When P6_3/mmc Zn (0001) covered by Fd-3m Pd13Te3 (111) is calculated with r2SCAN+rVV10, the work of separation is 2.81 J/m², the shortest distance across is 2.44 Å and the contact potential is 0.449 eV.